DFT (r2SCAN) run on substitutional W on the Hf site in amorphous Hf41Si11N48, average over sites (remark: not checked against measurements; a learned potential made the glass; the electronic state varies in some hops; sites were chosen for an easy hop of the host's atom) finished: Em (hop into adjacent Hf vacancy) = 1.58 eV, excess activation energy of vacancy-mediated hopping over Hf's own (hop barrier difference less vacancy binding) = 0.16 eV